According to PBE, Pb6SSe5(010) [C2/m] (13.1 Å thick film) has a calculated band gap of 0.94 eV.

At the HSE06@PBE level, a film, in (11-20) orientation, of CdHgTe2 (~7 Å slab cut parallel to the {110} planes of the cubic parent structure) shows a calculated band gap of 1.61 eV.

According to HSE06@PBE, a film, in (11-20) orientation, of YAlO3 (yttrium orthoaluminate) (≈8-Å-thick layer with the outermost O substituted by S, indices in the ordered crystal's lattice basis) has a calculated band gap of 4.44 eV.

At the HSE06@PBE level, Ge2STe(11-20) [R3m] (10.0 Å thick film) shows a calculated band gap of 0.95 eV.

At the HSE03 level, AgAlSeS [I212121] shows a calculated band gap of 2.48 eV.

According to HSEsol, a film, in (100) orientation, of TaAs (tantalum arsenide) (with a thickness of about 9 Å) has a calculated band gap of 0.00 eV.

According to PBE, 2H-ScCuO2 [P63/mmc] has a calculated band gap of 2.36 eV. Experiment gives ScCuO2 (phase not stated) an optical gap of 3.3 eV.

At the WC level, Cd2HgSTe2 [Imm2] shows a calculated band gap of 0.00 eV.